{"formula": "NaEuAsS4(110) surface", "sg": "Ama2", "case": "S-terminated, with S and S beneath", "xc": "r²SCAN", "on-site magnetic moment μ of the outermost Eu atoms [μB]": 6.79}
{"formula": "BaLaAgSe2S", "sg": "Cmcm", "case": "F-for-Se substitution", "xc": "r2SCAN+rVV10 with HSE06 band edges", "remark": "further charges may be stable", "ε(+/-) − E_v [eV]": 2.13, "E_c − ε(+/-) [eV]": 0.18}
{"formula": "Tm3B5O12", "sg": "Pmna", "case": "Be-for-B substitution, atomic position 8i: 0.2, 0.47, 0.15", "xc": "HSE06", "remark": "further charges may be stable; 4f levels left out", "ε(0/-) − E_v [eV]": 0.85, "E_c − ε(0/-) [eV]": 6.32}
{"formula": "CaF2", "sg": "Fm-3m", "case": "O on F's site next to Y on Ca's site", "xc": "HSE06", "ε(+/0) − E_v [eV]": 3.15, "E_c − ε(+/0) [eV]": 6.30}